BaSrNp2N6 (I222) by r2SCAN => mean atomic volume 15.4 A^3/atom